The recoil ejection of NH3 from the surface of initially bare TiN(100), then modified (added H: 8.4 per nm²) (kick along the outward normal to the group NH3 as a whole, which has 1 N-Ti bond to the surface and whose N lies 0.65 Å below the highest atom, 0.71 nm² cell at 0 K, one trajectory after a recoil of 1.492 eV) was studied in r2SCAN molecular dynamics (remark: may be off, as the trajectory didn't conserve energy well), where its magnetic moment summed over the atomic spheres of the NH3 at 13.3 fs equals 0.00 μB, its magnetic moment summed over the atomic spheres of the NH3 at 29.8 fs equals 0.00 μB, its magnetic moment summed over the atomic spheres of the NH3 at 52.3 fs equals 0.00 μB, its magnetic moment summed over the atomic spheres of the NH3 at 79.3 fs equals 0.00 μB and its magnetic moment summed over the atomic spheres of the NH3 at 112.3 fs equals 0.00 μB.